[LAK with a full core hole on r²SCAN geometries] low-density amorphous InGaZnO₄ (5.24 g/cm³), O atom (neighbours In at 2.13 Å (which has 5 O), In at 2.15 Å (6 O), In at 2.16 Å (6 O)), defect-free, quenched sample 2, 1 eV broadening, energy scale calibrated to ZnO's measured peak (remark: not checked against measurements; a learned potential made the glass): peak cross-section of the O K-edge absorption (1st of 3 peaks) = 1.19 Mb, peak cross-section of the O K-edge absorption (2nd of 3 peaks) = 0.65 Mb, peak cross-section of the O K-edge absorption (3rd of 3 peaks) = 0.48 Mb